Crystal & Space group & Case & measured & Theory & Result \\
\hline
WZ InP & - & (11$\bar{2}$0)-oriented surface, 6.3 Å thick film & InP (F-43m): electron affinity 4.4 eV (approximate value) & r2SCAN & conduction band minimum below the vacuum level 4.13 eV \\
Hf$_2$GeSiO$_8$ & I$\bar{4}$ & neutral vacancy on the O sublattice (next to 1 Ge), 24 atoms/cell & - & PBE & displacement d$_{max}$ of the most displaced host atom 0.341 Å \\